With r2SCAN, static, by perturbation theory, we obtain for LiDy2NbO6 (space group R3) a powder average of the second-order non-linear coefficient d at zero frequency of 1.20 pm/V and a maximum static SHG coefficient for parallel polarizations of 1.74 pm/V.
Calculations on (PH4)Cl·3HF (space group P1, #1) with r2SCAN, static, by perturbation theory yield a powder average of the second-order non-linear coefficient d at zero frequency of 1.37 pm/V and a maximum static SHG coefficient for parallel polarizations of 2.35 pm/V.
With r2SCAN, static, by perturbation theory, we obtain for AlCd2CuTe4 (space group I-4, #82) a powder average of the second-order non-linear coefficient d at zero frequency of 48.29 pm/V and a maximum static SHG coefficient for parallel polarizations of 65.98 pm/V.
Calculations on aluminogermanate sodalite Al3Na4Ge3O12Br with r2SCAN, static, by perturbation theory yield a powder average of the second-order non-linear coefficient d at zero frequency of 0.59 pm/V and a maximum static SHG coefficient for parallel polarizations of 0.81 pm/V.
With r2SCAN, static, by perturbation theory, we obtain for Si2CN4 (space group Aea2, #41) a powder average of the second-order non-linear coefficient d at zero frequency of 0.78 pm/V and a maximum static SHG coefficient for parallel polarizations of 1.19 pm/V.